PET-OMat-S (machine-learned potential) run on In6PAs4Sb (P3m1) finished: lowest zone-centre optic mode frequency (negative when imaginary) = 24.84 1/cm
MACE-MPA-0 (machine-learned potential) run on AlPO4 (I-4), -1.5% biaxial strain in the (001) plane finished: lowest zone-centre optic mode frequency (negative when imaginary) = 117.1 1/cm
GGA-PBEsol run on ScInGa2Se6 (P-3m1) finished: lowest zone-centre optic mode frequency (negative when imaginary) = 19.28 1/cm
GFN1-xTB (tight binding) run on Ge5C3 (P-43m), uniaxially strained by -2% along [001] finished: lowest zone-centre optic mode frequency (negative when imaginary) = 112.2 1/cm
r2SCAN+rVV10 run on α-SnO (P4/nmm) finished: lowest zone-centre optic mode frequency (negative when imaginary) = 117.4 1/cm
GGA-PBEsol run on TeSe (P4/mmm) finished: lowest zone-centre optic mode frequency (negative when imaginary) = 89.02 1/cm
SevenNet-0 (machine-learned potential) run on wurtzite HgSe, in the CdSe lattice finished: lowest zone-centre optic mode frequency (negative when imaginary) = 15.50 1/cm
LDA run on PbO (Pmn21) (remark: doubtful) finished: lowest zone-centre optic mode frequency (negative when imaginary) = 52.91 1/cm